Computed values

Calculations on substitutionally Cl-doped HfS₂ (P-3m1, 2.08% of S sites, 6.2×10²⁰ cm⁻³) (layered bulk, periodic dopants (q = 0), undoped r2SCAN+rVV10 cell, w/o SOC) with TASK on r²SCAN+rVV10 geometries (remark: the same calculation in HSE06 missed its lab check) yield a calculated change in the band gap on doping (between the host-like band edges) of 0.026 eV.